DFT results

At the r2SCAN+SOC level, lead substituting for silver in KAgSe (potassium silver selenide) (P4/nmm) (on 1 of 8 sublattice sites) shows a substitution energy of 1.44 eV.
According to r2SCAN meta-GGA, niobium substituting for germanium (4-fold site) in Ge₃N₄ (I4₁/amd) (on 1 of 12 sublattice sites) has a substitution energy of -0.62 eV.
At the r2SCAN+D3(BJ)-ATM level, titanium substituting for indium in Ag₂InBSe₄ (I4̄) (on 1 of 4 sublattice sites) (remark: doubtful: it includes the strain energy of another functional's geometry) shows a substitution energy of -0.95 eV.
At the rVV10 level, zirconium substituting for titanium in TiClI₂ (Ama2) (on 1 of 8 sublattice sites) (remark: doubtful) shows a substitution energy of -0.66 eV.